First-principles data

At the rev-vdW-DF2 level, solid Al(PMe3)Cl3 (molecular crystal, space group P21/m, 2 formula units per primitive cell) shows a mean Al–Cl bond distance of 2.150 angstrom, a mean Al–P bond distance of 2.407 angstrom, a shortest Cl···H contact between neighbouring molecules of 2.68 angstrom, a shortest Cl···C contact between neighbouring molecules of 3.65 angstrom, a smallest intermolecular H–H separation of 2.68 angstrom and a shortest Cl···Al contact between neighbouring molecules of 4.17 angstrom.